hydroxylated monoclinic HfO2 (-111) facet with 2.3 terminal OH and 2.3 μ-OH groups per nm², C atom (bonded to H, O and 2 C; one of 4 alike) of intact adsorbed Ti(OiPr)4, coverage 0.57 per nm² / PBEsol ΔSCF on r²SCAN+rVV10 geometries (remark: its lab check passed, but had no case like this) / binding energy Eb of the carbon 1s level with respect to the vacuum level of the surface without adsorbates (calibrated to one measured line): 291.22 eV
α-cristobalite SiO2 (101) with silanol number αOH = 4.9 nm⁻² (single silanols), C atom (in C3H9O4Si; bonded to 3 H and Si) of the adsorbed product of the step O-SiHMe(OEt)* + O3 → O-SiMe(OEt)(OOOH)* (earlier: SiHMe(OEt)2 binds at O-H and loses OEt as EtOH), coverage 0.61 per nm² / HSE06 ΔSCF on r²SCAN+rVV10 geometries (remark: its lab check passed, but had no case like this; the product may have lower forms) / binding energy Eb of the carbon 1s level with respect to the vacuum level of the surface without adsorbates (calibrated to one measured line): 290.46 eV
pristine (101) facet of anatase TiO2, C atom (in C9H21O3Ti; bonded to 3 H and C; one of 6 alike) of the adsorbed product of the step Ti(OiPr)4 → Ti(OiPr)3* + OiPr*, coverage 0.86 per nm² / r²SCAN ΔSCF on r²SCAN+rVV10 geometries (remark: its lab check passed, but had no case like this; the product may have lower forms) / binding energy Eb of the carbon 1s level with respect to the vacuum level of the surface without adsorbates (calibrated to one measured line): 290.31 eV
pristine β-Si3N4(0001), C atom (in C6H17N2Si; bonded to 3 H and Si) of reacted SiMe2(NMe2)2 (split into C6H17N2Si (on N and Si) and H (on N)), coverage 0.67 per nm² / HSE06 ΔSCF on r²SCAN+rVV10 geometries (remark: its lab check passed, but had no case like this; the surface is metastable, as it has a lower form; other products may be lower) / binding energy Eb of the carbon 1s level with respect to the vacuum level of the surface without adsorbates (calibrated to one measured line): 289.99 eV
bare α-Al2O3(1-102), C atom (in C2H5S; bonded to 3 H and C) of reacted EtSH (split into C2H5S (on Al) and H (on O)), coverage 0.82 per nm² / r²SCAN ΔSCF on r²SCAN+rVV10 geometries (remark: its lab check passed, but had no case like this; other products may be lower) / binding energy Eb of the carbon 1s level with respect to the vacuum level of the surface without adsorbates (calibrated to one measured line): 290.00 eV
pristine TiN (100) facet, C atom (in C4H12HfN2; bonded to 3 H and N; C-N 1.44 Å) of the adsorbed product of the step Hf(NMe2)3* → Hf(NMe2)2* + NMe2* (earlier: Hf(NMe2)4 dissociates at its bond to NMe2), coverage 0.86 per nm² / PBEsol ΔSCF on r²SCAN+rVV10 geometries (remark: its lab check passed, but had no case like this; the program warned about the relaxation's electronic state; the product may have lower forms; the hole is probably overscreened in this small cell) / C 1s core-level binding energy relative to EF (calibrated against one experimental peak): 286.25 eV